Simulation summary

DFT (LDA) predicts that Ag7Cu2 (010) (#2) (9.6 Å film) has a work function Φ of 4.3 eV.

DFT-r2SCAN gives a slab model of the (111) surface of Mg3Ga (about 12 Å thick) a work function Φ of 3.8 eV.